DFT results

Formula, Case, Method, Remark, Result
a-InGaZnO (In:Ga:Zn = 1:1:4), H on metal at interstitial H (charge -1), LAK on r2SCAN geometries, "such values missed their lab check, which had only other elements; a learned potential made the glass; some sites include a lasting rearrangement of the glass; most sites probably have a lower form", "mean abs(C_Q) for ²H over 24 sites 0.059 MHz; smallest ²H NMR quadrupolar coupling magnitude C_Q in a set of 24 sites 0.031 MHz; magnitude of the ²H NQCC C_Q, highest of 24 sites 0.087 MHz; standard deviation (1σ) of the magnitude of the ²H quadrupolar coupling constant C_Q over 24 sites 0.016 MHz; site-averaged ²H quadrupolar coupling magnitude abs(C_Q) over 4 sites bonded to 1 In and 1 Zn 0.060 MHz; ⟨abs(C_Q)⟩ of ²H over 9 sites bonded to 2 Zn 0.057 MHz"
amorphous In-Ga oxide (In:Ga = 3:1), hydroxyl's H at interstitial H (charge +1), HSE06 on r2SCAN geometries, "such values missed their lab check, which had only other elements; a learned potential made the glass; some sites aren't minima in HSE06; some sites include a lasting rearrangement of the glass", "mean abs(C_Q) for ²H over 33 sites 0.239 MHz; smallest ²H NMR quadrupolar coupling magnitude C_Q in a set of 33 sites 0.141 MHz; magnitude of the ²H NQCC C_Q, highest of 33 sites 0.289 MHz; standard deviation (1σ) of the magnitude of the ²H quadrupolar coupling constant C_Q over 33 sites 0.040 MHz; absolute ²H quadrupole coupling constant C_Q, averaged over the 9 sites where the attached O is coordinated by 2 In and 1 Ga 0.232 MHz; size of the quadrupole coupling C_Q of ²H, mean over the 17 sites where its O is bonded to 3 In 0.235 MHz"
a-InGaZnO (In:Ga:Zn = 2:3:1), H on metal at an O vacancy holding two H (charge 0), r2SCAN, "such values missed their lab check, which had only other elements; a learned potential made the glass; some sites include a lasting rearrangement of the glass", "mean abs(C_Q) for ²H over 16 sites 0.073 MHz; smallest ²H NMR quadrupolar coupling magnitude C_Q in a set of 16 sites 0.037 MHz; magnitude of the ²H NQCC C_Q, highest of 16 sites 0.108 MHz; standard deviation (1σ) of the magnitude of the ²H quadrupolar coupling constant C_Q over 16 sites 0.018 MHz"
amorphous Ga-Zn-O with Ga:Zn = 2:1, H on metal at interstitial H (charge -1), HSE06 on r2SCAN geometries, "such values missed their lab check, which had only other elements; a learned potential made the glass; some sites include a lasting rearrangement of the glass; most sites probably have a lower form", site-averaged ²H quadrupolar coupling magnitude abs(C_Q) over 13 sites bonded to 1 Ga and 1 Zn 0.069 MHz; ⟨abs(C_Q)⟩ of ²H over 3 sites bonded to 2 Zn 0.067 MHz
a-InGaZnO (In:Ga:Zn = 1:1:2), hydroxyl's H at interstitial H (charge +1), HSE06 on r2SCAN geometries, "such values missed their lab check, which had only other elements; a learned potential made the glass; some sites include a lasting rearrangement of the glass", "absolute ²H quadrupole coupling constant C_Q, averaged over the 3 sites where the attached O is coordinated by 1 In and 1 Ga 0.216 MHz; size of the quadrupole coupling C_Q of ²H (mean over the 3 sites where its O is bonded to 1 In, 1 Ga and 1 Zn) 0.218 MHz; absolute ²H quadrupole coupling constant C_Q, averaged over the 9 sites where the attached O is coordinated by 1 In and 2 Zn 0.227 MHz; size of the quadrupole coupling C_Q of ²H, mean over the 3 sites where its O is bonded to 3 Zn 0.261 MHz"